Simulation summary

When SrMg2Bi2 intermetallic in P-3m1 is calculated with DFT-PBE, the computed electronic band gap is 0.4 eV.

We ran DFT-HSE06 on the barium lanthanum tantalum oxide Ba2LaTaO6 in I4/m and found that its computed electronic band gap is 5.1 eV.